Computed values

Crystal & System & Theory & Remark & ¹⁷O Fermi contact term [MHz] & ¹⁷O hyperfine tensor eigenvalue closest to zero [MHz] & Principal ¹⁷O HFCC (middle in magnitude) [MHz] & Largest-magnitude principal component of the oxygen-17 hyperfine interaction [MHz] \\
\hline
low-density amorphous InGaZnO$_{4}$ (5.53 g/cm³) & O atom (neighbours Zn at 1.98 Å (which has 4 O), Zn at 2.02 Å (4 O), In at 2.17 Å (5 O), In at 2.18 Å (6 O); 2.42 Å from the defect) at interstitial H (charge 0; as H on metal; nearest metals Zn at 1.8 Å, Zn at 1.8 Å, Zn at 3.4 Å, Zn at 3.4 Å and Ga at 3.5 Å) & HSE06 on r2SCAN geometries & a learned potential made the glass; this form is never the stable one in HSE06 & -37.7 & -23.9 & -24.1 & -65.2 \\